First-principles data

## Pca2_1 ZrO2 (101) slab in vacuum (8 cation layers), polarization along c, H2O adsorbed on both sides, 3 per side per 37 Å² surface cell
PBEsol on r²SCAN+rVV10 geometries results
remark: the same calculation in r2SCAN+rVV10 missed its lab check; includes the effect of the field from its faces' net charge; it may have no barrier to the lower form; only metastable
energy change from the bare film (per H2O taken up, negative if favorable): -1.385 eV

## a free-standing (100) film of 8 cation layers cut from tetragonal (P42/nmc) HfO2, indexed on a 3.6 × 3.6 × 5.2 Å cell, with 4 H2O taken up on each face per 37 Å² cell
r²SCAN+rVV10 results
remark: this method missed its lab check; it may have no barrier to the lower form; rough, as the bare film leaves this phase; only metastable
energy change from the bare film (per H2O taken up, negative if favorable): -1.238 eV

## Pca2_1 Hf0.5Zr0.5O2 (011) slab in vacuum (8 cation layers), polar c axis, layer-by-layer Hf/Zr ordering, coverage of 2 H2O on each face with 1 H⁺ relocated from the positive to the negative face, both per 37 Å²
r²SCAN+rVV10 results
remark: not checked against measurements; rough, as the bare film leaves this phase
energy change from the bare film (per cell, taking up H2O, negative if favorable): -5.913 eV